Computed values

We ran r2SCAN on V2O5 (C2/c) (on the lattice of Ta2O5) and found that its me* is 1.99 m0.
When Sr3Pb3N2Bi2 (P-3m1) (pressure: 3 GPa) is calculated with mBEEF, the atomic volume is 26.2 A^3/atom.
We ran HSE03 on Ti3Pd5 (P4/mmm) (ε_[100] = -2.4%, uniaxial) and found that its average DOS within approximately ±0.2 eV of the Fermi level is 0.523 states/eV per atom, its energy difference ΔE with respect to the unstrained lattice is 1.213 meV per atom and its σ_uniaxial (tensile > 0) is -0.981 GPa.
We ran rVV10 on C7H6FN3O4S2 (P1) (remark: doubtful: the cell isn't fully relaxed) and found that its atomic volume is 11.1 A^3/atom.
We ran PBEsol on MnV4Co2Pd (I4/mmm) (remark: without LO-TO splitting) and found that its top zone-centre optical mode is 333 cm^-1.
We ran rSCAN on copper monoxide (P42/mmc) (biaxially strained by +2.25% in the (110) plane) and found that its theoretical electronic band gap is 0.00 eV.
We ran SCAN on Ag2HgSiS4 (Pmn21) and found that its hole conductivity effective mass (directional harmonic mean) is 0.897 m0.
We ran r2SCAN on W2RuPd2Si4 (P3m1) and found that its compression modulus is 172 GPa.